DFT results

With PBEsol + Landauer transport, we obtain for Σ3 (111)[11̄0] symmetric tilt grain boundary of CsCl-structured NiAl with substitutional Al on Ni sites (solute coverage of 7.04 nm⁻²) (remark: the same calculation in r2SCAN missed its lab check on pure metals' clean boundaries; may not be converged) an additional specific resistance due to the solute of 0.663 fΩ m², a resistance-area product of 1.34 fΩ m², an average probability of electron reflection of 59.3 % and a G/A (Landauer) of 0.4416 ×10¹⁵ S/m².
Calculations on polar orthorhombic (Pca21) HfO2 ((111) film at +1% biaxial strain) with DFT-PBEsol (remark: not checked against measurements) yield a calculated band gap of 4.35 eV.
Calculations on initially bare AlN(10-10), after adsorbing 1.1 HBr per nm² (0.93 nm² cell) with r2SCAN+rVV10 yield a number of broken back bonds per cell of 0.0.
Calculations on an O atom (neighbours Ga at 1.87 Å (which has 4 O), Ga at 1.88 Å (4 O), Zn at 2.01 Å (3 O); 2.83 Å from the defect) at an O vacancy (charge +1; the missing O was bonded to 1 In and 3 Zn; nearest metals In at 1.6 Å, Zn at 1.9 Å, Zn at 2.3 Å, Zn at 2.4 Å and Ga at 3.6 Å) in amorphous phase of InGaZnO₄ (270 K/ps quench) with HSE06 on r2SCAN geometries (remark: a learned potential made the glass; this form is never the stable one in HSE06) yield an atomic s spin population ρ_s in the PAW sphere of 0.005 electrons and a p spin population ρ_p inside the atom's PAW sphere of 0.060 electrons.